DFT results

crystal & system & method & remark & E_B(C 1s) (adsorbate-free surface E_vac = 0, calibrated to one experimental line) [eV] \\
\hline
hydroxylated monoclinic HfO2(-111), with 2.3 terminal OH and 2.3 bridging OH per nm² & C atom (bonded to 3 H and C; one of 6 alike) of intact adsorbed W(NtBu)2(NMe2)2, coverage 0.57 per nm² & PBEsol ΔSCF on r²SCAN+rVV10 geometries & its lab check passed, but had no case like this; at best metastable, as a reacted form is lower & 289.97 \\
α-cristobalite SiO2(101) with 4.9 Si-H groups per nm² & C atom (in C5H9O2; bonded to 3 H and C; one of 2 alike) of reacted acetylacetone (enol) (turned into C5H9O2 (with H from the slab, on Si)), adsorbed at an areal density of 0.61/nm² & r²SCAN ΔSCF on r²SCAN+rVV10 geometries & its lab check passed, but had no case like this; other products may be lower & 290.02 \\
hydroxylated (0001) surface of α-Al2O3 with a bridging OH density of 15.3 nm⁻² & C atom (in a molecule with no bond to the surface; bonded to 2 H, O and C) of intact adsorbed SiMe3(OEt), adsorbed at an areal density of 0.73/nm² & PBEsol ΔSCF on r²SCAN+rVV10 geometries & its lab check passed, but had no case like this & 291.20 \\